## O jump along Si(0)-Si(2+)-O in SiO2/Si(001) interface model B (entry 35, Si-Si distance 2.42 Å, Si-O-Si angle 145°) at a strain of +2.0%
HSE06 results
formation energy relative to the atom in crystalline Si: -1.78 eV
energy change in the hop: 5.96 eV
migration barrier: 6.76 eV

## Σ5(310) grain boundary of W doped interstitially with S at site 1
r²SCAN (CP2K, on a learned potential's structure, mesh ang: 28, transmission mesh ang: 130) results
specific resistance: 1.941 fΩ m²